According to MACE-MPA-0 (machine-learned potential), FeNiB2 in Pmn21 has an E_f of -0.29 eV per atom. At the PET-OMat-S (machine-learned potential) level, PtAu in P-6m2 shows an average volume per atom of 16.7 Å³/atom.